SrPoO3 (P21/c, no. 14) by DFT-r2SCAN => principal component of the electric field gradient at the strontium site -4.23 ×10²¹ V/m², asymmetry parameter η of the Sr EFG tensor 0.90, Sr NQCC (absolute value) 31.2 MHz, highest ν_NQR(Sr) 4.84 MHz, principal component of the electric field gradient at the polonium site -62.8 ×10²¹ V/m², asymmetry parameter η of the Po EFG tensor 0.29